First-principles data

With r²SCAN molecular dynamics, we obtain for one impact of a neutral 35 eV Ar atom on bare (100)-oriented MgO surface (incident along the normal, aimed at a point 0.1 Å from the highest atom, which is O, on a line that passes 0.09 Å from O at the top and 0.10 Å from Mg 2.1 Å below the top, slab at 0 K, depths below the host's highest atom, negative above it) (remark: one trajectory, not a mean) a depth of the projectile (at 48.2 fs) of -0.42 Å, a depth of the projectile (at 78.8 fs) of -0.97 Å, a depth of the projectile (at 99.1 fs) of -1.57 Å, a depth of the projectile (at 116.6 fs) of -2.26 Å, a depth of the projectile (at 142.9 fs) of -3.54 Å and a depth of the projectile (at 155.7 fs) of -4.18 Å.

Calculations on one impact of a neutral 25 eV Ar atom on rearranged form of amorphous SiO2 with F (incident along the normal, aimed at a point 0.1 Å from the highest atom, which is F, on a line that passes 0.10 Å from F 0.8 Å above the top and 1.02 Å from Si 0.4 Å below the top, slab at 0 K, depths below the host's highest atom, negative above it) with r²SCAN molecular dynamics (remark: the slab is thin for this impact; one trajectory, not a mean; a learned potential made the glass) yield a depth of the projectile (at 109.3 fs) of -0.36 Å, a depth of the projectile (at 309.9 fs) of 2.24 Å, a depth of the projectile (at 513.9 fs) of 3.06 Å, a depth of the projectile (at 708.9 fs) of 0.98 Å and a depth of the projectile (at 945.9 fs) of -1.83 Å.

With r²SCAN molecular dynamics, we obtain for one impact of a neutral 50 eV Ar atom on substrate-free graphene (incident along the normal, on a line that passes 0.76 Å from C at the top and 0.86 Å from C at the top, slab at 0 K, depths below the host's highest atom, negative above it) (remark: one trajectory, not a mean) a depth of the projectile (at 0.8 fs) of -3.32 Å, a depth of the projectile (at 5 fs) of -2.67 Å, a depth of the projectile (at 9.2 fs) of -2.02 Å, a depth of the projectile (at 13.7 fs) of -1.38 Å, a depth of the projectile (at 18 fs) of -0.88 Å and a depth of the projectile (at 19.3 fs) of -0.75 Å.

Calculations on one impact of a neutral 25 eV Cl atom on adsorbate-free buckled-dimer Si(100)-p(2×2) surface (incident along the normal, on a line that passes 1.79 Å from Si at the top and 0.84 Å from Si 1.4 Å below the top, slab at 0 K, depths below the host's highest atom, negative above it) with r²SCAN molecular dynamics (remark: one trajectory, not a mean) yield a depth of the projectile (at 0.8 fs) of -3.31 Å, a depth of the projectile (at 6.1 fs) of -2.68 Å, a depth of the projectile (at 11.3 fs) of -2.05 Å, a depth of the projectile (at 16.5 fs) of -1.42 Å, a depth of the projectile (at 21.6 fs) of -0.79 Å and a depth of the projectile (at 27.2 fs) of -0.17 Å.

Calculations on one impact of a neutral 50 eV Ar atom on bare Mo(110) (incident at 55° from the normal, on a line that passes 1.26 Å from Mo at the top and 1.00 Å from Mo at the top, slab at 0 K, depths below the host's highest atom, negative above it) with r²SCAN molecular dynamics (remark: one trajectory, not a mean) yield a depth of the projectile (at 0.8 fs) of -4.03 Å, a depth of the projectile (at 5 fs) of -3.66 Å, a depth of the projectile (at 9.2 fs) of -3.29 Å, a depth of the projectile (at 13.4 fs) of -2.91 Å, a depth of the projectile (at 17.6 fs) of -2.54 Å and a depth of the projectile (at 21.8 fs) of -2.17 Å.

Calculations on one impact of a neutral 15 eV Ar atom on adsorbate-free buckled-dimer Ge(100)-p(2×2) surface (incident along the normal, aimed at a point 0.1 Å from the highest Ge atom, on a line that passes 0.10 Å from Ge at the top and 1.87 Å from Ge 1.6 Å below the top, slab at 0 K, depths below the host's highest atom, negative above it) with r²SCAN molecular dynamics (remark: the slab is thin for this impact; one trajectory, not a mean) yield a depth of the projectile (at 1.3 fs) of -3.89 Å, a depth of the projectile (at 8.9 fs) of -3.24 Å, a depth of the projectile (at 16.7 fs) of -2.59 Å, a depth of the projectile (at 24.8 fs) of -1.95 Å, a depth of the projectile (at 33 fs) of -1.48 Å and a depth of the projectile (at 46.9 fs) of -1.47 Å.